DFT results

When a (010) slab of orthorhombic Zn₃Sr₂O₅ (Immm) (thickness t = 6.3 Å) is calculated with r²SCAN+D3(BJ), the surface energy is 1.06 J/m^2.
We ran PET-MAD-S 1.6 (machine-learned potential) on the (11-20) surface of In3Te (R-3m) (4.1 Å film) and found that its surface energy is 0.34 J/m^2.
We ran PET-OMAD-S (machine-learned potential) on a (11-20) slab of rhombohedral PdNb₃S₆ (R-3) (thickness t = 11.6 Å) and found that its surface energy is 0.52 J/m^2.
We ran HISS on a (110) slab of cubic InZnScMg (F-43m) (thickness t = 7.2 Å) (remark: doubtful: it includes the strain energy of another functional's geometry) and found that its surface energy is 0.96 J/m^2.